We ran RPBE on Hf1 S4 Si4 Zr3 (space group I4mm) and found that its E_mix (ref. ZrSiS and HfSiS, both P4/nmm) is -0.104 meV/atom.